Calculated properties

Task: estimate the PBE result for InAl5N2As4 (Pmm2).
Answer: computed band gap Eg 0.00 eV